Calculated properties

| crystal | symmetry | method | cell volume per atom [Å^3/atom] |
|---|---|---|---|
| Cd2Hg2Te3S | P1 | Stillinger-Weber (force field) | 31 |